At the B2GP-PLYP-D3(BJ)//ωB97X-D3(BJ) level, gaseous Ir(Me-amd) (name: (N,N'-dimethylacetamidinato)iridium) (remark: not checked against measurements; spin-contaminated) shows a vertical electron affinity of 0.19 eV, an adiabatic electron affinity (the anion is rearranged) of 0.63 eV and an anion vertical detachment energy (the anion is rearranged) of 1.35 eV.
At the PBE0-D3(BJ)//ωB97X-D3(BJ) level, gaseous AlBr (name: aluminium monobromide) (remark: not checked against measurements) shows a vertical electron affinity of 0.29 eV, an adiabatic electron affinity of 0.40 eV and an anion vertical detachment energy of 0.49 eV.
According to PBE0-D3(BJ)//ωB97X-D3(BJ), gaseous ScCl2 (name: scandium dichloride) (remark: not checked against measurements; not a one-electron transition, so may not be a spectrum's first strong band) has a vertical electron affinity of 1.49 eV and an anion vertical detachment energy of 1.49 eV.
According to CCSD(T)//ωB97X-D3(BJ), gaseous Re(O)Me (name: methyloxorhenium) (remark: not checked against measurements; spin-contaminated) has a vertical electron affinity of 1.14 eV.
According to CCSD(T)//ωB97X-D3(BJ), gaseous ZrI4 (name: zirconium tetraiodide) (remark: not checked against measurements; probably a little low, as the bonds to iodine come out too short) has a vertical electron affinity of 1.57 eV and an anion vertical detachment energy of 2.05 eV.
According to PBE0-D3(BJ)//ωB97X-D3(BJ), gaseous Co(SiCl3)(CO)3 (name: tricarbonyl(trichlorosilyl)cobalt) (remark: not checked against measurements) has a vertical electron affinity of 1.28 eV.
According to B2GP-PLYP-D3(BJ)//ωB97X-D3(BJ), gaseous GeBrI2 (name: bromodiiodogermyl radical) (remark: not checked against measurements; probably a little low, as the bonds to iodine come out too short) has a vertical electron affinity of 2.92 eV and an anion vertical detachment energy of 4.04 eV.
According to PBE0-D3(BJ)//ωB97X-D3(BJ), gaseous HfI (name: hafnium monoiodide) (remark: not checked against measurements; probably a little low, as the bonds to iodine come out too short) has a vertical electron affinity of 0.79 eV and an anion vertical detachment energy of 0.98 eV.